First-principles data

product complex of the gas-phase ligand exchange Pt(CH3)3Cp + AlH3 → PtH(CH3)3 + AlH2Cp, S = 0 by ωB97X-D3(BJ) → entropy difference ΔS vs. free reactants (298 K, 1 bar) -167.4 J/(mol K), additional inter-reactant Pt–Al bond distance 2.46 angstrom, Pt-Al MBO (additional reactant–reactant bond) 0.40, additional inter-reactant Pt–H bond distance 1.74 angstrom, Pt-H MBO (additional reactant–reactant bond) 0.43, additional inter-reactant C–Al bond distance 2.06 angstrom
an intermediate of the gas-phase ligand exchange Al(CH3)2Cl + Al(C2H5)3 → Al(C2H5)(CH3)Cl + Al(C2H5)2(CH3), singlet, with both the old and the new bonds by ωB97X-D3(BJ) → entropy difference ΔS vs. free reactants (298 K, 1 bar) -212.7 J/(mol K), Al···Al separation in the additional bonding interaction between the two reactants 2.53 angstrom, Al–Al Mayer bond order (additional bond between the reactants) 0.23, net charge of the first reactant fragment from Hirshfeld population analysis -0.04 e
complex formed between ScBr3 and SiH3 prior to the gas-phase abstraction yielding ScBr2 and SiH3Br, total electron spin 1/2 by ωB97X-D3(BJ) → entropy difference ΔS vs. free reactants (298 K, 1 bar) -129.1 J/(mol K), additional inter-reactant Sc–Si bond distance 2.79 angstrom, Sc-Si MBO (additional reactant–reactant bond) 0.48, net charge of the first reactant fragment from Hirshfeld population analysis -0.13 e, fragment spin population of reactant 1 0.46
reactant complex of the gas-phase abstraction Ni(tmeda)Cl2 + H → Ni(CH3N(CH3)CH2CHN(CH3)CH3)Cl2 + H2, doublet; tmeda: tetramethylethylenediamine by ωB97X-D3(BJ) → entropy difference ΔS vs. free reactants (298 K, 1 bar) -115.7 J/(mol K), additional inter-reactant Ni–H bond distance 1.41 angstrom, Ni-H MBO (additional reactant–reactant bond) 0.80, net charge of the first reactant fragment from Hirshfeld population analysis -0.02 e, fragment spin population of reactant 1 1.10
the reactant complex of the gas-phase reaction WCl5 + cyclo[NHSiH2NHSiH2] → W(cyclo[NSiH2NHSiH2])Cl4 + HCl, doublet; second reactant: a molecular model of a silazane ring of two Si; surface modeled: silicon nitride by ωB97X-D3(BJ) (remark: a structure keeps a stray imaginary mode) → entropy difference ΔS vs. free reactants (298 K, 1 bar) -176.1 J/(mol K)
the reactant complex of the gas-phase reaction MoOF4 + Si(OH)3(Si(OH)3) → MoO(Si(OH)3)F3 + SiF(OH)3, singlet; second reactant: a molecular model of an oxygen vacancy, which is an Si-Si bond; surface modeled: silica by ωB97X-D3(BJ) → entropy difference ΔS vs. free reactants (298 K, 1 bar) -173.9 J/(mol K), additional inter-reactant Mo–O bond distance 2.33 angstrom, Mo-O MBO (additional reactant–reactant bond) 0.26, net charge of the first reactant fragment from Hirshfeld population analysis -0.08 e
product complex (PC) of Si(OCH3)3(CH2CH2CH3)(g) + HOSiH2OSiH2OH(g) → Si(OCH3)2(CH2CH2CH3)(OSiH2OSiH2OH)(g) + CH3OH(g), singlet; second reactant: a molecular model of a pair of neighbouring silanols; surface modeled: silica by ωB97X-D3(BJ) → entropy difference ΔS vs. free reactants (298 K, 1 bar) -195.8 J/(mol K), net charge of the first reactant fragment from Hirshfeld population analysis 0.15 e
post-abstraction complex for HfF4 + H → HfF3 + HF (gas phase), total electron spin 1/2 by ωB97X-D3(BJ) → entropy difference ΔS vs. free reactants (298 K, 1 bar) -60.2 J/(mol K), net charge of the first reactant fragment from Hirshfeld population analysis -0.21 e, fragment spin population of reactant 1 1.00